KNaLi2Be4P4 (C2/m) by r2SCAN => cell length a 18.11 Å, b lattice parameter 3.667 Å, cell parameter along the c axis 6.361 Å, ρ 1.979 g/cm³, average nearest-neighbor distance 2.396 Å, β (conventional cell) 110.5 °
CuAl3As2Se2 (P-4m2) by r2SCAN => cell length a 3.973 Å, cell parameter along the c axis 11.26 Å, ρ 4.223 g/cm³, average nearest-neighbor distance 2.431 Å
TiNi2Si2 (I4/mmm), at 10 GPa by r2SCAN => cell length a 3.513 Å, cell parameter along the c axis 9.804 Å, ρ 6.078 g/cm³, average nearest-neighbor distance 2.312 Å, mean distance between the titanium site and the 16 closest atoms 2.868 Å
YClBr2 (C2/m), +0.75% biaxial strain in the (001) plane by HSE06+D3 => cell length a 7.210 Å, b lattice parameter 12.14 Å, cell parameter along the c axis 6.930 Å, ρ 3.301 g/cm³, average nearest-neighbor distance 2.721 Å, minimum first-shell distance around Y 2.643 Å
Zr3Rh2Cu (P4/mmm) by r2SCAN => cell length a 3.309 Å, cell parameter along the c axis 9.601 Å, ρ 8.577 g/cm³, average nearest-neighbor distance 2.832 Å, mean nearest-neighbour (NN) distance of zirconium for a coordination number of 8 2.835 Å
NaAlP2Se3S3 (P1) by HSE06+D3 => cell length a 6.218 Å, b lattice parameter 6.233 Å, cell parameter along the c axis 7.057 Å, ρ 3.230 g/cm³, average nearest-neighbor distance 2.199 Å
TaNb3As2P2 (Cm), -2.4% biaxial strain in the (001) plane by r2SCAN => cell length a 11.79 Å, b lattice parameter 3.306 Å, cell parameter along the c axis 6.936 Å, ρ 8.571 g/cm³, average nearest-neighbor distance 2.530 Å, minimum first-shell distance around Nb 2.501 Å
Ga3Al3TeSe2S3 (P31m), +2% biaxial strain in the (0001) plane by r2SCAN+D3(BJ) => cell length a 6.578 Å, cell parameter along the c axis 7.960 Å, ρ 3.740 g/cm³, average nearest-neighbor distance 2.427 Å, minimum first-shell distance around Al 2.369 Å, distance from aluminum to the furthest atom in its first coordination sphere 2.468 Å